Calculated properties

Q: What does binary-encounter-Bethe (BEB) theory on G0W0 levels//ωB97X-D3(BJ) give for gaseous SnF3Cl (name: chlorotrifluorotin) (remark: not checked against measurements)?
A: The total electron impact ionisation cross-section at 15 eV is 0.210 Å², the total electron impact ionisation cross-section at 20 eV is 1.90 Å², the total electron impact ionisation cross-section at 30 eV is 4.93 Å², the total electron impact ionisation cross-section at 50 eV is 7.91 Å², the total electron impact ionisation cross-section at 70 eV is 8.96 Å² and the total electron impact ionisation cross-section at 100 eV is 9.23 Å².

Q: What does binary-encounter-Bethe (BEB) theory on G0W0 levels//ωB97X-D3(BJ) give for gaseous c-C4F8 (name: octafluorocyclobutane) (remark: not checked against measurements)?
A: The total electron impact ionisation cross-section at 15 eV is 0.160 Å², the total electron impact ionisation cross-section at 20 eV is 1.47 Å², the total electron impact ionisation cross-section at 30 eV is 5.78 Å², the total electron impact ionisation cross-section at 50 eV is 11.1 Å², the total electron impact ionisation cross-section at 70 eV is 13.5 Å² and the total electron impact ionisation cross-section at 100 eV is 14.7 Å².

Q: What does binary-encounter-Bethe (BEB) theory on G0W0 levels//ωB97X-D3(BJ) give for gaseous MoF5(NCO) (name: pentafluoro(isocyanato)molybdenum) (remark: not checked against measurements)?
A: The total electron impact ionisation cross-section at 15 eV is 0.260 Å², the total electron impact ionisation cross-section at 20 eV is 2.22 Å², the total electron impact ionisation cross-section at 30 eV is 6.61 Å², the total electron impact ionisation cross-section at 50 eV is 11.3 Å², the total electron impact ionisation cross-section at 70 eV is 13.3 Å² and the total electron impact ionisation cross-section at 100 eV is 14.2 Å².

Q: What does binary-encounter-Bethe (BEB) theory on G0W0 levels//ωB97X-D3(BJ) give for gaseous SnF4(NCMe) (name: (acetonitrile)tetrafluorotin) (remark: not checked against measurements)?
A: The total electron impact ionisation cross-section at 15 eV is 0.190 Å², the total electron impact ionisation cross-section at 20 eV is 2.49 Å², the total electron impact ionisation cross-section at 30 eV is 6.88 Å², the total electron impact ionisation cross-section at 50 eV is 11.4 Å², the total electron impact ionisation cross-section at 70 eV is 13.1 Å² and the total electron impact ionisation cross-section at 100 eV is 13.6 Å².